First-principles data

the protonolysis reaction TiCl3F(g) + HF(g) → TiCl2F2(g) + HCl(g) was studied in CCSD(T)//ωB97X-D3(BJ) (remark: the same calculation in ωB97M-V missed its lab check on activation energies; its basis overbinds saddles with such heavy atoms, so the barrier is probably too low), where its ΔH‡ (298 K, singlet path, vs. separated reactants) equals 33.7 kJ/mol.

the protonolysis reaction AlH2(C2H5)(g) + H2(g) → AlH3(g) + C2H6(g) was studied in r2SCAN-D4//ωB97X-D3(BJ) (remark: the same calculation in ωB97M-V missed its lab check on activation energies), where its ΔH‡ (298 K, singlet path, vs. separated reactants) equals 79.5 kJ/mol.